[r²SCAN] Pt2InSn2 (P63/mmc), (10-10) surface: vacuum work function = 4.32 eV
[r²SCAN] Ga2Pt3Tm (P63/mmc), (10-14) facet: vacuum work function = 4.31 eV